{"formula": "La3Pd4In7", "sg": "C2/m", "xc": "r²SCAN+rVV10", "magnetic moment per atom [μB/atom]": 0.00}
{"formula": "PrAsTe", "sg": "Pnma", "xc": "r²SCAN+rVV10", "remark": "4f moments left out", "magnetic moment per atom [μB/atom]": 0.00}